Simulation summary

amorphous Al2O3 with 7.2 OH groups/nm², surface Al atom (bonded to 5 O, and to N of the adsorbate; 2.0 Å below the adsorbate-free surface's top heavy atom) beside intact adsorbed N2H4, surface concentration Γ = 0.90 nm⁻² by r²SCAN+rVV10 (remark: one small patch, and a learned potential made the glass; the surface is metastable, as it has a lower form) → shortest bond length Al-O 1.82 Å, longest bond length Al-O 2.06 Å, bond length Al-N (to the adsorbate) 2.07 Å